At the DD-PBE0 on HSE06 geometries level, Li on Al's site next to a vacancy of N in wurtzite AlN (P63mc) (charge 0, spin 1/2, about Cs symmetry, nucleus: Li with 3 N at 1.94 to 1.96 Å, part of the defect, 3.42 Å from the atom with the most spin) shows an isotropic ⁷Li hyperfine coupling a of 0.00 MHz, an axial ⁷Li hyperfine coupling b (A∥ = a + 2b) of 1.53 MHz, a quadrupole coupling eQVzz/h of ⁷Li of -0.41 MHz and a net spin on the atom (in its Voronoi cell) of 0.076 electrons. According to DFT-HSE06, a Sn–Li defect pair (Sn_Ga–Li_Ga) in α-gallium nitride (charge 0, spin 1/2, about C1 symmetry, nucleus: Li with 4 N at 1.94 to 2.34 Å, part of the defect, 2.34 Å from the atom with the most spin) has an isotropic ⁷Li hyperfine coupling a of -4.60 MHz, an axial ⁷Li hyperfine coupling b (A∥ = a + 2b) of 3.01 MHz, a quadrupole coupling eQVzz/h of ⁷Li of -0.36 MHz, a field-gradient asymmetry η of 0.35, a net spin on the atom (in its Voronoi cell) of 0.026 electrons and a net p spin on the atom (in its PAW sphere) of 0.002 electrons.